SCAN run on ordered Ge0.25Si0.75 (space group Pmma), (1 1 0) face, slab thickness 6.9 Å, H-passivated finished: CBM depth below vacuum = 3.50 eV
DFT-HSE06 run on InAlO3 (space group Cc), (0 1 0) face, 9.1 Å thick layer (remark: doubtful: the cells may differ in a second way, such as a distortion that only some of them made, so their differences needn't come from the stated change) finished: CBM depth below vacuum = 4.12 eV
DFT-HSE06 run on AgCl, (001) thin film, ~11 Å thick, outermost Ag replaced by Cu finished: CBM depth below vacuum = 4.14 eV
DFT-PBE run on BaHgO2 (space group R-3m), (11-20) face, 6.3 Å thick layer finished: CBM depth below vacuum = 1.94 eV
DFT-PBE run on Pb2TeS (space group P4/mmm), (110) surface, 12.6 Å film finished: CBM depth below vacuum = 3.85 eV
WC run on La2YLuO6 (space group P3m1), (11-20) face, 5.7 Å thick layer finished: CBM depth below vacuum = 0.71 eV
DFT-PBEsol run on ordered In0.5Ga0.5S0.5Te0.5 (space group Pmn21), (1 0 0) face, 8.2 Å thick layer finished: CBM depth below vacuum = 4.94 eV
DFT-r2SCAN run on ordered Cd0.5Zn0.5Se (space group Pmc21), (0 1 0) face, 7.2 Å thick layer finished: CBM depth below vacuum = 3.84 eV
DFT-PBE run on Al6As5P (space group P31m), (10-10) face, 18.1 Å thick layer finished: CBM depth below vacuum = 3.83 eV
DFT (LDA) run on GaBP2 (space group P-4m2), (1 0 0) face, 15.8 Å thick layer finished: CBM depth below vacuum = 4.77 eV
PW91 run on Cs2GeCl6 (space group Fm-3m), (111) surface, 11.8 Å film finished: CBM depth below vacuum = 4.23 eV
revTPSS run on alpha-PbF2, (0 0 1) face, 11.5 Å thick layer finished: CBM depth below vacuum = 1.82 eV
WC run on K2Se3 (space group Cmc21), (1 1 0) face, 17.9 Å thick layer finished: CBM depth below vacuum = 3.49 eV
DFT-PBEsol run on cubic InN, (1 1 0) face, 10.7 Å thick layer finished: CBM depth below vacuum = 4.87 eV; vs observed: InN (P63mc): electron affinity 5.8 eV
DFT-r2SCAN run on scheelite-type LuVO4 (space group I41/a), (001) surface, 11.0 Å film finished: CBM depth below vacuum = 4.85 eV
PBE+D3(BJ) run on MnBi2Se2Te2 (space group R-3m), freestanding sheet, 2L finished: CBM depth below vacuum = 4.56 eV
vdW-DF-cx run on GeTiO3 (space group R-3), sheet, 1 layer finished: CBM depth below vacuum = 3.95 eV
HSE06@PBE run on zincblende AlN, (1 1 0) face, 7.8 Å thick layer finished: CBM depth below vacuum = 2.87 eV; vs observed: AlN (wurtzite, P63mc): electron affinity 1.9 eV (298 K)
DFT-r2SCAN run on zincblende AlP, (1 1 0) face, 11.6 Å thick layer finished: CBM depth below vacuum = 4.45 eV
DFT-PBEsol run on ScInAlN3 (space group P3m1), (11-20) face, 7.8 Å thick layer finished: CBM depth below vacuum = 3.89 eV
DFT-PBE run on Mg3SeTe2 (space group P63mc), (10-10) surface, 3.9 Å film finished: CBM depth below vacuum = 3.05 eV
DFT (LDA) run on MgGeSi2O6 (space group R3), freestanding sheet, 2L (remark: doubtful) finished: CBM depth below vacuum = 1.10 eV
PBEsol+D3(BJ) run on ordered In0.25Ga0.75Se (space group P21/m), freestanding sheet, 1 layer thick (remark: doubtful) finished: CBM depth below vacuum = 3.83 eV
HSE06@PBE run on InGaSe2 (space group Pm), sheet, 2 layers finished: CBM depth below vacuum = 4.09 eV